Simulation summary

amorphous ternary oxide containing indium and zinc in a mole ratio of 5 to 1, Zn atom (bonded to 4 O; 3.11 Å from the defect) at an O vacancy holding one H (charge +1; as H on metal; the missing O was bonded to 3 In; nearest metals In at 2.0 Å, In at 2.0 Å, In at 2.2 Å, Zn at 3.3 Å and In at 3.6 Å) by DFT (r2SCAN) (remark: such values missed their lab check; a learned potential made the glass) -> zinc-67 quadrupolar coupling C_Q 13.1 MHz, η_Q 0.80
amorphous ternary oxide containing indium and zinc in a mole ratio of 2 to 1, Zn atom (bonded to 3 O; 3.83 Å from the defect) at an O vacancy (charge 0; the missing O was bonded to 3 In; nearest metals In at 1.6 Å, In at 2.0 Å, In at 2.1 Å, Zn at 3.6 Å and Zn at 3.6 Å) by LAK on r2SCAN geometries (remark: such values missed their lab check; a learned potential made the glass) -> zinc-67 quadrupolar coupling C_Q 47.9 MHz
amorphous ternary oxide containing gallium and zinc in a mole ratio of 2 to 1, Zn atom (bonded to 4 O; to 5 O without the defect; 2.45 Å from the defect) at an O vacancy with one H 2.5 Å away (charge -1; as H on metal; the missing O was bonded to 2 Ga and 2 Zn; the metals nearest to the vacant site are Zn at 1.6 Å, Ga at 2.1 Å, Ga at 2.2 Å, Zn at 2.4 Å and Ga at 3.6 Å) by DFT (r2SCAN) (remark: such values missed their lab check; a learned potential made the glass; metals trap two of the electrons) -> zinc-67 quadrupolar coupling C_Q -24.2 MHz, η_Q 0.36
amorphous indium gallium zinc oxide with an atomic ratio of In:Ga:Zn = 3:1:1, Zn atom (bonded to 4 O; 2.66 Å from the defect) at an O vacancy (charge 0; the missing O was bonded to 1 In and 2 Ga; nearest metals In at 1.5 Å, Ga at 1.6 Å, Ga at 2.4 Å, Zn at 2.7 Å and In at 3.4 Å) by LAK on r2SCAN geometries (remark: such values missed their lab check; a learned potential made the glass) -> zinc-67 quadrupolar coupling C_Q -15.4 MHz
amorphous In-Zn oxide (In:Zn = 1:2), Zn atom (bonded to 4 O; 1.84 Å from the defect) at an O vacancy (charge +2; the missing O was bonded to 1 In and 3 Zn; nearest metals Zn at 1.8 Å, In at 2.5 Å, Zn at 2.5 Å, Zn at 2.6 Å and In at 3.3 Å) by LAK on r2SCAN geometries (remark: such values missed their lab check; a learned potential made the glass; includes a lasting rearrangement of the glass) -> zinc-67 quadrupolar coupling C_Q 23.1 MHz
amorphous ternary oxide containing gallium and zinc in a mole ratio of 1 to 1, Zn atom (bonded to 4 O; 3.78 Å from the defect) at an O vacancy holding one H (charge +1; as H on metal; the missing O was bonded to 2 Ga and 1 Zn; nearest metals Ga at 1.8 Å, Zn at 2.0 Å, Ga at 2.8 Å, Ga at 3.5 Å and Ga at 3.6 Å) by HSE06 on r2SCAN geometries (remark: such values missed their lab check; a learned potential made the glass) -> zinc-67 quadrupolar coupling C_Q 36.5 MHz
amorphous ternary oxide containing indium and zinc in a mole ratio of 1 to 5, Zn atom (bonded to 3 O; to 4 O without the defect; 2.58 Å from the defect) at an O vacancy with one H 3.5 Å away (charge -1; as H on metal; the missing O was bonded to 1 In and 3 Zn; the metals nearest to the vacant site are In at 1.6 Å, Zn at 1.9 Å, Zn at 2.6 Å, Zn at 2.6 Å and Zn at 3.0 Å) by LAK on r2SCAN geometries (remark: such values missed their lab check; a learned potential made the glass; metals trap two of the electrons, and in HSE06 such forms are almost never as stable as charge +1; includes a lasting rearrangement of the glass) -> zinc-67 quadrupolar coupling C_Q 54.9 MHz
amorphous In-Ga-Zn oxide (In:Ga:Zn = 1:3:6), Zn atom (bonded to 4 O; 3.08 Å from the defect) at an O vacancy with one H 2.3 Å away (charge -1; as H on metal; the missing O was bonded to 1 Ga and 3 Zn; the metals nearest to the vacant site are Ga at 1.5 Å, Zn at 1.7 Å, Zn at 1.7 Å, Zn at 2.6 Å and In at 3.4 Å) by DFT (r2SCAN) (remark: such values missed their lab check; a learned potential made the glass; metals trap two of the electrons, and in HSE06 such forms are almost never as stable as charge +1) -> zinc-67 quadrupolar coupling C_Q 8.8 MHz, η_Q 0.66
amorphous indium gallium zinc oxide with an atomic ratio of In:Ga:Zn = 5:1:6, Zn atom (bonded to 4 O; 3.78 Å from the defect) at an O vacancy (charge +2; the missing O was bonded to 4 Zn; nearest metals Zn at 2.0 Å, Zn at 2.1 Å, Zn at 2.1 Å, Zn at 2.3 Å and Ga at 3.3 Å) by HSE06 on r2SCAN geometries (remark: such values missed their lab check; a learned potential made the glass) -> zinc-67 quadrupolar coupling C_Q 20.7 MHz
a-InGaZnO4 cooled at a rate of 3 × 10¹² K/s, Zn atom (bonded to 3 O; to 4 O without the defect; 2.19 Å from the defect) at an O vacancy (charge +2; the missing O was bonded to 1 Ga and 2 Zn; nearest metals Zn at 2.2 Å, Ga at 2.7 Å, Zn at 2.8 Å, Zn at 3.0 Å and Ga at 3.5 Å) by DFT (r2SCAN) (remark: such values missed their lab check; a learned potential made the glass; includes a lasting rearrangement of the glass) -> zinc-67 quadrupolar coupling C_Q 48.5 MHz, η_Q 0.44
amorphous In-Zn oxide (In:Zn = 1:3), Zn atom (bonded to 4 O at 1.94 to 2.10 Å) (the lower in coupling of 2 such), defect-free, quenched sample 5 by LAK on r2SCAN geometries (remark: such values missed their lab check; a learned potential made the glass; the sign means little, as η is near 1) -> zinc-67 quadrupolar coupling C_Q 21.0 MHz
amorphous ternary oxide containing gallium and zinc in a mole ratio of 1 to 5, Zn atom (bonded to 4 O; 3.18 Å from the defect) at an O vacancy holding one H (charge +1; as H on metal; the missing O was bonded to 2 Ga and 1 Zn; nearest metals Ga at 1.9 Å, Ga at 2.0 Å, Zn at 2.6 Å, Zn at 3.0 Å and Zn at 3.4 Å) by HSE06 on r2SCAN geometries (remark: such values missed their lab check; a learned potential made the glass) -> zinc-67 quadrupolar coupling C_Q -11.8 MHz
amorphous indium gallium zinc oxide with an atomic ratio of In:Ga:Zn = 2:1:3, Zn atom (bonded to 4 O; 3.48 Å from the defect) at an O vacancy (charge +2; the missing O was bonded to 3 In and 1 Zn; nearest metals In at 2.3 Å, In at 2.3 Å, In at 2.4 Å, Zn at 2.8 Å and Zn at 3.3 Å) by HSE06 on r2SCAN geometries (remark: such values missed their lab check; a learned potential made the glass) -> zinc-67 quadrupolar coupling C_Q 11.2 MHz
amorphous ternary oxide containing gallium and zinc in a mole ratio of 1 to 2, Zn atom (bonded to 3 O; to 4 O without the defect; 3.94 Å from the defect) at interstitial H (charge -1; as a hydroxyl; nearest metals Ga at 2.5 Å, Zn at 2.6 Å, Zn at 2.7 Å, Zn at 2.8 Å and Ga at 2.8 Å) by DFT (r2SCAN) (remark: such values missed their lab check; a learned potential made the glass; metals trap two of the electrons, and in HSE06 such forms are almost never as stable as charge +1) -> zinc-67 quadrupolar coupling C_Q 38.1 MHz, η_Q 0.59
amorphous indium gallium zinc oxide with an atomic ratio of In:Ga:Zn = 1:3:2, Zn atom (bonded to 4 O at 1.93 to 2.15 Å), defect-free, quenched sample 6 by LAK on r2SCAN geometries (remark: such values missed their lab check; a learned potential made the glass) -> zinc-67 quadrupolar coupling C_Q -28.0 MHz
amorphous In-Ga-Zn oxide (In:Ga:Zn = 2:3:1), Zn atom (bonded to 4 O; 3.57 Å from the defect) at an O vacancy holding two H (charge +2; as one H on metal and a hydroxyl; the missing O was bonded to 1 In and 2 Ga; nearest metals Ga at 1.9 Å, In at 1.9 Å, Ga at 3.1 Å, Ga at 3.2 Å and Ga at 3.6 Å) by HSE06 on r2SCAN geometries (remark: such values missed their lab check; a learned potential made the glass; includes a lasting rearrangement of the glass) -> zinc-67 quadrupolar coupling C_Q 21.2 MHz
amorphous indium gallium zinc oxide with an atomic ratio of In:Ga:Zn = 1:4:1, Zn atom (bonded to 4 O; 3.39 Å from the defect) at interstitial H (charge -1; as H on metal; nearest metals In at 1.8 Å, Ga at 2.2 Å, Ga at 2.5 Å, Ga at 2.7 Å and In at 2.8 Å) by HSE06 on r2SCAN geometries (remark: such values missed their lab check; a learned potential made the glass; usually not the lowest form at this charge; includes a lasting rearrangement of the glass) -> zinc-67 quadrupolar coupling C_Q 34.8 MHz
amorphous In-Ga-Zn oxide (In:Ga:Zn = 1:1:4), Zn atom (bonded to 4 O; 3.15 Å from the defect) at an O vacancy holding one H (charge -1; as H on metal; the missing O was bonded to 2 Ga and 2 Zn; nearest metals Zn at 1.3 Å, Ga at 1.9 Å, Ga at 2.4 Å, Zn at 2.5 Å and Zn at 2.9 Å) by HSE06 on r2SCAN geometries (remark: such values missed their lab check; a learned potential made the glass; metals trap two of the electrons, and in HSE06 such forms are almost never as stable as charge +1) -> zinc-67 quadrupolar coupling C_Q 12.0 MHz
amorphous ternary oxide containing gallium and zinc in a mole ratio of 5 to 1, Zn atom (with a share of the trapped electrons; neighbours O at 1.96, 2.00 and 2.09 Å; nearest metal Ga at 2.45 Å; 3.05 Å from the defect) at interstitial H (charge -1; as a hydroxyl; nearest metals Ga at 2.3 Å, Ga at 2.6 Å, Ga at 2.7 Å, Zn at 3.0 Å and Ga at 3.2 Å) by HSE06 on r2SCAN geometries (remark: such values missed their lab check; a learned potential made the glass; metals trap two of the electrons; includes a lasting rearrangement of the glass) -> zinc-67 quadrupolar coupling C_Q 20.3 MHz, η_Q 0.67
amorphous indium gallium zinc oxide with an atomic ratio of In:Ga:Zn = 3:1:2, Zn atom (bonded to 4 O and 1 H; to 6 O without the defect; 1.92 Å from the defect) at an O vacancy holding one H (charge -1; as H on metal; the missing O was bonded to 1 In and 3 Zn; nearest metals Zn at 1.7 Å, Zn at 1.9 Å, In at 2.0 Å, Zn at 2.1 Å and Zn at 3.3 Å) by HSE06 on r2SCAN geometries (remark: such values missed their lab check; a learned potential made the glass; it may ionize in a larger cell; metals trap two of the electrons, and in HSE06 such forms are almost never as stable as charge +1) -> zinc-67 quadrupolar coupling C_Q 24.2 MHz